According to SevenNet-0+D3(BJ) (machine-learned potential), TiO2 in P3221 has a ΔEf of -2.97 eV per atom. When TiO2 (phase not stated) is measured, the formation enthalpy is -944.7 kJ/mol (298 K).

According to PET-OMAD-S (machine-learned potential), ordered Sn₀.₅Ge₀.₂₅Si₀.₂₅ in P3m1 has a ΔEf of 0.11 eV per atom.

According to PBE, the copper gold telluride CuAuTe in Cmcm has a ΔEf of 0.05 eV per atom.

At the PBEsol level, the niobium molybdenum nitride NbMo₂N₃ in P6₃/mmc shows a ΔEf of -0.83 eV per atom.